Simulation summary

[DFT (r2SCAN)] amorphous In-Ga-Zn oxide (In:Ga:Zn = 2:1:3), O atom (bonded to 1 In and 3 Zn; 3.95 Å from the defect) at an O vacancy holding two H (charge 0; as two H on metals; the missing O was bonded to 3 In and 1 Zn; nearest metals In at 2.0 Å, Zn at 2.3 Å, In at 2.5 Å, In at 2.5 Å and Zn at 2.6 Å) (remark: such values missed their lab check; a learned potential made the glass): quadrupole coupling C_Q of ¹⁷O = -2.84 MHz, field-gradient asymmetry η = 0.35